bixbyite In2O3 in Ia-3, Zr on In's site next to interstitial F, charge +1, spin 1/2, on the In site with 6 O at a mean 2.19 Å, about C1 symmetry, nucleus: In with 6 O at 2.09 to 2.23 Å, 2.13 Å from the atom with the most spin / HSE06 (remark: a lower, rearranged state exists; the isotropic part lacks core polarization) / ¹¹⁵In isotropic hyperfine constant -95.7 MHz / b(¹¹⁵In) (A∥ = a + 2b) -2.15 MHz